Calculated properties

At the DFT-HSE06 level, ordered Ga1.5Al1.5N2As (P3m1) shows a DOS within ~0.4 eV of EF of 0.081 states/eV per atom.
According to DFT-HSE06, La6Mn2InGaS14 (P3) (no spin) has a calculated band gap of 1.70 eV.